Simulation summary

| compound | space group | method | remark | result |
|---|---|---|---|---|
| BS4SbSn | P21 | r2SCAN | signs depend on the cell's orientation | SHG coefficient d22 1.79 pm/V |
| 3R-MoSe2 | - | r2SCAN | signs depend on the cell's orientation | SHG coefficient d22 2.54 pm/V |
| Bi2Cu2O2SeS | P4mm | r2SCAN | signs depend on the cell's orientation | SHG coefficient d31 1.27 pm/V |
| stillwellite-type BO5PPb | - | r2SCAN | signs depend on the cell's orientation | SHG coefficient d11 -0.07 pm/V |
| Al2Cu2S3Se | C2 | r2SCAN | signs depend on the cell's orientation | SHG coefficient d16 -4.81 pm/V; SHG coefficient d22 -3.43 pm/V; SHG coefficient d23 3.29 pm/V; SHG coefficient d14 0.97 pm/V |
| Be4H2O9Si2 | Cmc21 | r2SCAN | signs depend on the cell's orientation | SHG coefficient d33 -0.16 pm/V |
| zincblende BePo | - | r2SCAN | signs depend on the cell's orientation | SHG coefficient d14 5.09 pm/V |
| AlBiS5Sr2 | Cmc21 | r2SCAN | signs depend on the cell's orientation | SHG coefficient d31 -0.33 pm/V |
| SrCu2SiS4 | I-42m | r2SCAN | signs depend on the cell's orientation | SHG coefficient d14 -0.72 pm/V |
| Na4O9Si3Sr | R32 | r2SCAN | signs depend on the cell's orientation | SHG coefficient d11 -0.07 pm/V |
| MoS6W2 | P3m1 | r2SCAN | signs depend on the cell's orientation | SHG coefficient d22 0.11 pm/V |
| O4SiZn2 | I-42m | r2SCAN | signs depend on the cell's orientation | SHG coefficient d14 -0.06 pm/V |
| zincblende BeO | - | r2SCAN | signs depend on the cell's orientation | SHG coefficient d14 0.21 pm/V |
| kappa-Al2O3 | - | r2SCAN | signs depend on the cell's orientation | SHG coefficient d33 -0.17 pm/V; SHG coefficient d32 0.11 pm/V; SHG coefficient d31 0.09 pm/V |
| Al4CaO8Sr | Imm2 | r2SCAN | signs depend on the cell's orientation | SHG coefficient d32 0.47 pm/V; SHG coefficient d31 0.42 pm/V; SHG coefficient d33 -0.29 pm/V |
| Al2S2Te | I41md | r2SCAN | signs depend on the cell's orientation | SHG coefficient d31 -1.30 pm/V; SHG coefficient d33 1.01 pm/V |